Computed values

DFT-HSE06 predicts that monoclinic AgAuSe$_2$ in P2$_1$/c has a calculated band gap of 0.0 eV. DFT-HSE06 predicts that TlAgMnBr5 in C2/c has a calculated band gap of 0.0 eV.